According to r²SCAN, Al$_3$Hf$_2$Si$_2$ in C2/m has a ⟨ε$_2$^inter⟩ (800–2500 nm) of 43.